First-principles data

Calculations on adsorbed GeH4 on rutile TiO2(110) after fluorination to 5.2 terminal plus 5.2 bridging F per nm² (not dissociated, surface concentration 0.87E14 cm-2) with r²SCAN+rVV10 (remark: the surface is metastable, as it has a lower form; at best metastable, as a reacted form is lower in r2SCAN+rVV10) yield a smallest interatomic distance between non-bonded adsorbate Ge and surface F atoms of 3.14 Å and a largest change in d(Ge–H) from the free to the adsorbed molecule of 0.003 Å.